An F atom (bonded to P) of intact adsorbed PF5 on hydroxylated α-Al₂O₃(0001) slab carrying 15.3 bridging OH groups per square nanometer of surface (coverage 0.73 per nm²) was studied in PBEsol ΔSCF on r2SCAN+rVV10 geometries (remark: not checked against measurements; at best metastable, as a reacted form is lower; a bond of the surface opens), where its F 1s BE relative to that of F bound to P in PF₅ vapor (1.54 Å from the adjacent heavy atom) equals -4.32 eV.
the gas-phase DEA reaction AsFCl₂ + e⁻ → AsFCl⁻ + Cl was studied in ωB97M-V//ωB97X-D3(BJ) (remark: not checked against measurements), where its thermochemical threshold at 0 K equals 1.83 eV.
Within BEEF-vdW on rev-vdW-DF2 geometries, an ordered monolayer of the alkyne C8H6 (R-C≡CH → RCC* + ½ H2, R = phenyl) on pristine Ru(0001) (3.17 molecules per nm², 1 per cell) (remark: this kind of calculation missed its lab check; such changes were mostly too negative) is found to have a coating-induced work function change of -0.99 eV.
A Ga atom (bonded to 3 C, and to O of the surface) of intact adsorbed GaMe3 on monoclinic HfO₂(1̄11) hydroxylated to 2.3 bridged and 2.3 terminal OH groups/nm² (coverage 0.76 per nm²) was studied in r2SCAN+rVV10, where its length of the shortest gallium–carbon bond equals 1.97 Å, its d_max(Ga–C) equals 2.00 Å, its Ga–O(surf) bond length equals 2.07 Å and its z − z(top heavy atom of the adsorbate-free surface) equals 1.5 Å.
Within LAK on r2SCAN geometries, an O atom (bonded to 1 In, 1 Ga and 1 Zn; 3.27 Å from the defect) at an O vacancy (charge 0; the missing O was bonded to 1 In, 1 Ga and 1 Zn; nearest metals Ga at 1.5 Å, Zn at 1.7 Å, In at 2.3 Å, Zn at 3.0 Å and Zn at 3.2 Å) in reduced-density amorphous InGaZnO₄ (ρ = 5.24 g cm⁻³) (remark: such values missed their lab check; a learned potential made the glass; the structure isn't a minimum in HSE06) is found to have an electric quadrupole coupling constant C_Q of the O-17 nucleus of 4.59 MHz.
Diethylzinc adsorbed on a full inhibitor layer of (dimethylamino)trimethylsilane (bound by SiMe3(NMe2) + H* → SiC3H9* + C2H7N; 2.8 per nm²) on amorphous SiO₂ surface bearing 4.1 OH groups per nm² (1.45 nm² cell, gas at 10 Pa) was studied in transition-state theory on rev-vdW-DF2//r2SCAN+rVV10 (remark: not checked against measurements; one patch of a glass that a learned potential made; the slab has a lower form; with estimated vibrations), where its log10 of the equilibrium fractional coverage by the intact molecule at 250 °C, ignoring reactions equals -9.4.
Within r2SCAN+rVV10 with HSE06 band edges, C_S in 2H-WS₂ is found to have a zero-phonon line energy E_ZPL for capture of an electron by the defect with charge 0 of 0.93 eV, a lattice relaxation energy for electron capture by the 0 charge state of 0.07 eV and a full width at half maximum of the emission band at 300 K for electron capture at charge 0 of 0.15 eV.
An O atom (bonded to 2 Ga and 1 Zn at 1.82 to 1.94 Å) in amorphous Ga-Zn oxide (Ga:Zn = 1:2) (defect-free, quenched sample 1) was studied in HSE06 on r2SCAN geometries (remark: such values missed their lab check; a learned potential made the glass; the sign means little, as η is near 1), where its electric quadrupole coupling constant C_Q of the O-17 nucleus equals 4.90 MHz.
An In atom (with a share of the trapped electrons; neighbours O at 2.14, 2.18, 2.39 and 2.49 Å; nearest metal In at 3.20 Å; 1.79 Å from the defect) at an O vacancy (charge 0; the missing O was bonded to 3 In; nearest metals In at 1.8 Å, In at 1.8 Å, In at 3.0 Å, In at 3.2 Å and In at 3.5 Å) in amorphous oxide with a metal composition of In:Ga:Zn = 10:1:1 was studied in DFT-r2SCAN (remark: not checked against measurements; a learned potential made the glass; with the core hole its sign may differ), where its In 1s XPS binding energy shift (initial-state approximation) referenced to the mean of all In sites in the defect-free film equals 0.40 eV and its In 1s binding energy shift without final-state effects, relative to the same atom in the absence of the defect equals 0.19 eV.
Within ωB97M-V//ωB97X-D3(BJ), gaseous c-C4H2F4 (name: 3,3,4,4-tetrafluorocyclobutene) is found to have a weight of C-centered 2p orbitals in the vertical-ionization hole orbital of 83 %, a weight of F-centered 2p orbitals in the vertical-ionization hole orbital of 12 %, a fraction of the orbital vacated by vertical ionization not spanned by the occupied free-atom shells of 5 % and a root-mean-square orbital radius r_rms of the electron removed by vertical ionization of 1.4 Å.
Within one-shot HSE06 on r2SCAN+rVV10 orbitals and geometries, a freestanding (001)-oriented monoclinic Hf₀.₅Zr₀.₅O₂ (P21/c) thin film with a thickness of 8 cation layers (Hf and Zr in alternate planes, bare) (remark: not checked against measurements) is found to have a surface energy (mean of both faces) of 1.55 J m-2, a total energy relative to the bulk m-phase (P21/c) of 321.1 meV per cation and an energy of the uncleaved crystal above the bulk monoclinic phase (space group P21/c) of 0.1 meV per cation.
Within PBE0-D3(BJ)//ωB97X-D3(BJ), the gas-phase ion-pair formation e⁻ + PH2(OMe) → PH2⁻ + OCH3⁺ (rearranged) + e⁻ (remark: not checked against measurements) is found to have a thermochemical threshold at 0 K of 9.39 eV.
the gas-phase dissociation Zr(O)H2⁻ → ZrH2 + O⁻ was studied in ωB97M-V//ωB97X-D3(BJ) (remark: not checked against measurements), where its E_diss at 0 K equals 7.69 eV.
an isolated In adatom on Al(111) (unreacted with the surface) was studied in r2SCAN+rVV10 (remark: this method missed its lab check), where its energy required to remove the adatom from the surface to vacuum as a free atom equals 2.41 eV.
an isolated neutral S–Zr atom pair (lowest electronic state found, the interaction energy over the bare nuclei's repulsion) was studied in scalar-relativistic r2SCAN (remark: not checked against measurements), where its φ(r = 0.2 Å) equals 0.252, its φ(r = 0.25 Å) equals 0.193, its φ(r = 0.3 Å) equals 0.151, its φ(r = 0.35 Å) equals 0.122, its φ(r = 0.4 Å) equals 0.101 and its φ(r = 0.45 Å) equals 0.0814.
an additional N atom in a-WSi₂ (mean over cells, without zero-point energy) was studied in PBEsol on rescaled r2SCAN geometries (remark: not checked against measurements; for H in metallic glasses such barriers are mostly above the measured ones; a learned potential made the glass), where its permeation activation energy E_P per atom with respect to N₂ gas equals 1.04 eV and its diffusion activation energy equals 1.93 eV.
the Cl⁻ + ScO dissociation channel of isolated ScOCl⁻ was studied in ωB97M-V//ωB97X-D3(BJ) (remark: not checked against measurements), where its E_diss at 0 K equals 2.50 eV.
Within DFT-r2SCAN, an O vacancy in a stack of amorphous SiO2 between Mo(110) electrodes with 1.8 more O per nm² (7.7 Å from the electrode's outer plane at interface 2, in the amorphous SiO2, at a site bonded to 2 Si, 8.9×10¹³ per cm²) (remark: one site in one model) is found to have a stable charge state for E_F at the electrode Fermi level of 0.00 e, a ΔN_Bader of the electrode due to the defect (positive for electrons gained) of -0.04 and a shortest distance between Si atoms across the vacancy of 2.41 Å.
Cr_Zr in monoclinic ZrO₂ (P2₁/c) (net spin 3 μB at charge -1 and 4 μB at charge -2) was studied in DFT-HSE06 (remark: one vibration describes it poorly; the host also self-traps holes; from an extrapolated curve; such barriers missed their lab check, and real ones can be far lower), where its hole capture barrier E_b (classical, CCD, initial charge state q = -2) equals 2.38 eV.
the gas-phase ion-pair formation e⁻ + CoOI2 → CoOI⁺ (rearranged) + I⁻ + e⁻ was studied in ωB97M-V//ωB97X-D3(BJ) (remark: not checked against measurements; a ground state's spin is unsure), where its thermochemical threshold at 0 K equals 6.90 eV.
Within DFT-HSE06, the Σ9 (5 5 11)/(1 1 13)[1-10] asymmetric tilt grain boundary in diamond-cubic Si (remark: not checked against measurements; a lower structure may exist) is found to have a γ_GB of 0.846 J m-2.
Within DFT-r2SCAN, O_i in a-In-Ga-O (In:Ga = 1:2) (at a site where it rests at charge 0 as a peroxide ion, with O bonded to Ga at 1.95 Å, In at 2.31 Å, In at 2.54 Å, and O bonded to In at 2.19 Å, In at 2.22 Å, In at 2.49 Å) (remark: a learned potential made the glass; not checked against measurements, and a related check on crystals missed; a single hole may be bound too weakly; one site in one model) is found to have a transition level ε(0/-) measured down from the CBM of 1.56 eV, a transition level ε(-/2-) measured down from the CBM of 0.92 eV, a transition level ε(0/-) measured from the VBM of 0.27 eV and a transition level ε(-/2-) measured from the VBM of 0.91 eV.
Within DFT-r2SCAN, vacancy-mediated Al diffusion in TiB₂ (P6/mmm) (on Ti's site, paired with a vacancy of Ti, rich limits set by the pure elements or spontaneous vacancies, ignoring other compounds) (remark: this method missed its lab check; may not be converged with the cell's size; diffusion in real samples may be far faster) is found to have an activation energy of diffusion with equilibrium vacancies, Ti-rich of 10.76 eV and an activation energy of diffusion with equilibrium vacancies, B-rich of 7.39 eV.
The etch step (*N)2(*NH)SiF + HF(g) → (*N)2SiF2···*NH2 (HF adding across the Si-N back bond (to *NH)) on β-Si3N4(0001) with 6.0 OH and 6.0 NH per nm² (1.50 nm² cell) was studied in r2SCAN+rVV10 (remark: the surface is metastable, as it has a lower form), where its change in surface-normal dipole per cell at the TS vs. the pre-reaction surface (outward positive) equals -0.03 e Å and its out-of-plane dipole change per cell with the reaction products still adsorbed (relative to the surface before reaction, positive outwards) equals 0.12 e Å.